First-principles data

Compound	Symmetry	Case	Theory	Remark	Result
Cs2CeCl6 (cesium hexachlorocerate(IV))	Fm-3m	-	DFT (PBEsol)	-	compression modulus 10 GPa
Nb3WS6	R3	-	hybrid DFT (HSE06)	doubtful: it includes the strain energy of another functional's geometry	enthalpy of formation -0.9 eV per atom
CsCaBi	P4/nmm	at 3 GPa	DFT (r2SCAN)	doubtful	hole effective mass mh* harmonically averaged over directions 2.547 mₑ
y-yttrium pyrosilicate	-	(010) in-plane biaxial strain of +1%, no out-of-plane cell relaxation	DFT (PBEsol)	doubtful	hole effective mass mh* harmonically averaged over directions 4.652 mₑ